DFT-PBEsol gives the band of the symmetric Hf-O stretch of O bonded to C and Hf (one mode per cell) at the reacting site after the step O-Hf(OMe)3* → O-HfH(OMe)2* + H2C=O (earlier: Hf(OMe)4 monomer binds at O-H and loses OMe as MeOH) on hydroxylated α-cristobalite SiO2(101) (single silanols, 4.9 OH/nm²) (1.6 nm² cell) (remark: such values missed their lab check in r2SCAN+rVV10; another conformer than in r2SCAN+rVV10; the product may have lower forms; less sure, as it couples to atoms that were held) a harmonic wavenumber of 486 cm-1. rev-vdW-DF2 predicts that the band of the Ga-O stretch of OH bonded to Ga and In (2 modes per cell) at the reacting site after the step O-GaMe2* + H2O → O-GaMe(OH)* + CH4 (earlier: GaMe3 binds at O-H and loses Me as CH4) on amorphous InGaZnO4 surface model (OH coverage = 6.9 nm⁻²) (1.2 nm² cell) (remark: such values missed their lab check in r2SCAN+rVV10; one small patch, and a learned potential made the glass; the product may have lower forms) has a harmonic wavenumber (intensity-weighted mean) of 509 cm-1. r2SCAN+rVV10 predicts that the band of the antisymmetric Hf-O stretch of O bonded to three Hf and Ru (one mode per cell) at the reacting site after the step O-H* + Ru(EtCp)(dmpd) → O-Ru(EtCp)* + Hdmpd (dmpd = 2,4-dimethylpentadienyl) on (-111) facet of monoclinic HfO2 hydroxylated to 2.3 terminal and 2.3 bridging OH sites per nm² (1.3 nm² cell) (remark: such values missed their lab check in r2SCAN+rVV10; the product may have lower forms; less sure, as it couples to atoms that were held) has a harmonic wavenumber of 620 cm-1 and a harmonic wavenumber with D in place of H of 612 cm-1. DFT-PBEsol gives the band of the rock of SiH3 bonded to Si (mixed with the rock of SiH3 bonded to Ge; 2 modes per cell) at the reacting site after the step Si2H6(g) → SiH3* + SiH3* (at two bonded surface atoms (bare Si and bare Ge)) on otherwise H-covered Si(110) (1.3 nm² cell) (remark: the product may have lower forms) a harmonic wavenumber (intensity-weighted mean) of 492 cm-1.